DFT results

crystal & space group & system & functional & remark & result \\
\hline
Ti2CuGe & #123 & under biaxial strain of +0.5% in the (001) plane & r²SCAN & without LO-TO splitting & ω_max(Γ) 326 cm⁻¹ \\
zinc-blende tin monocarbide & - & - & GGA-PBEsol & - & frequency of the highest optical mode at Γ in the computed cell 639.5 cm⁻¹ \\
Ga3AlPAs3 & #160 & - & GGA-PBEsol & - & formation energy per atom -0.36 eV/atom \\
Cs2AuBr & P4/mmm & - & GGA-PBEsol & - & lowest optical-branch frequency at the BZ center (negative for an imaginary mode) 41.59 cm⁻¹; average ε_∞ 4.198; directionally averaged long-wavelength refractive index 2.049; birefringence (n_e − n_o) -0.063 \\
Hf3Rh & #225 & - & r²SCAN & doubtful: two programs disagree under PBEsol & total EPC strength λ 1.227 \\
Pb9Te2Se & #12 & - & r²SCAN+SOC & - & density of states within about 0.4 eV of the Fermi energy 0.483 states/eV per atom \\
Na2Li2SSe & P4mm & - & r²SCAN & - & cell volume per atom 18.6 A^3/atom \\
InB3N4 & #6 & - & GGA-PBEsol & - & isotropic shear modulus μ (Hill approximation) 109.5 GPa; polycrystalline Young's modulus (Hill) 280.9 GPa; Poisson's ratio ν_H in the Hill approximation 0.283; longitudinal acoustic velocity (polycrystalline average) 8.618 km s⁻¹; polycrystalline shear wave velocity 4.738 km s⁻¹; Debye temperature derived from elastic moduli 765.8 K \\
SrSbAs2 & #12 & - & r²SCAN+D3(BJ) & doubtful: the gap is so narrow that the bands may be inverted & conduction-band effective mass 0.30 m_0 \\
Y10BC & #12 & - & HSE12s & - & density of states within about 0.4 eV of the Fermi energy 1.163 states/eV per atom \\
Ir4As4TeSe3 & #146 & - & r²SCAN & - & average ε_∞ 15.83; directionally averaged long-wavelength refractive index 3.978 \\
orthorhombic antimony(III) selenide & - & under biaxial strain of -2% in the (010) plane & HSE06+D3 & - & lowest optical-branch frequency at the BZ center (negative for an imaginary mode) 17.43 cm⁻¹ \\
LiNbSeO6 & R3 & - & GGA-PBEsol & - & B_0 128 GPa \\
BaAl2S2Se2 & #66 & - & HSE & - & a 6.086 angstrom; length of lattice vector b 11.31 angstrom; lattice constant c 11.24 angstrom; density 3.548 g/cc; average nearest-neighbour interatomic distance 2.449 angstrom; average bond length from Ba to its 8 closest atoms 3.352 angstrom \\
Li2TlAsO4 & #121 & - & r²SCAN & without LO-TO splitting & ω_max(Γ) 783 cm⁻¹ \\
Nb3CrC4 & #221 & - & HSE & - & B_0 307 GPa \\